Calculated properties

Al(hfac)(CH3) adsorbed on Al/Cu-terminated η2-CuAl(001) (axes b < c < a), hfac: hexafluoroacetylacetonate / rev-vdW-DF2 / longest O-C bond length within the adsorbate 1.46 Å / longest C-C bond length within the adsorbate 1.52 Å / longest C-F bond length within the adsorbate 1.38 Å